First-principles data

DFT (PBEsol) gives Al6Co5Pt (Cmmm) a bulk modulus of 192 GPa.

rev-vdW-DF2 gives PtZrS4 (P2/m) ((100) in-plane biaxial strain of +2%) a mean electron mass of 0.44 electron masses.

DFT (PBEsol) predicts that Pb2Mg6Se4Te3S (Fmm2) has a volume of 31 Å³ per atom.

r2SCAN meta-GGA predicts that Sn2Zn2Au2Sc3 (Cm) has a volume of 20 Å³ per atom.

DFT-LDA predicts that GeSi5 (C222) ((001) in-plane biaxial strain of +3%, no out-of-plane cell relaxation) has a theoretical smallest direct gap of 0.382 eV.

In experiments on unstrained AlFe2Ti (phase not stated), the saturation moment per atom is 0.0275 μB (4.2 K). vdW-DF2 predicts that AlFe2Ti (P4/mmm) ((100) in-plane biaxial strain of -2.25%, no out-of-plane cell relaxation) has a net moment of 0.0 μB per atom.

r2SCAN meta-GGA gives ordered Ga2.5Al1.5N3As (Cm) a theoretical band gap of 0.0 eV.

vdW-DF3-opt1 predicts that ordered Ga0.2Al0.8As0.8Sb0.2 (I-4m2) has a hole mass (harmonic mean over directions) of 0.180 m_e.